Computed values

Compound  Symmetry  Method  Result
B2 FeRh  Pm-3m, #221  r²SCAN  calculated density 9.84 g/cm3; energy above the convex hull of competing phases -33 meV/atom; energy of cohesion 5.29 eV per atom; total DOS at the Fermi energy 0.86 per eV per atom
A15 Nb3Pt  Pm-3n  PBEsol  ΔHf -0.4 eV per atom
LaPd2Al3(11-20) surface  P6/mmm, #191  r²SCAN  surface energy per unit area 1.4 J/m2
Ta2CuGa3  P63/mmc, #194  PBEsol  shear elastic modulus 106 GPa; E-modulus 267 GPa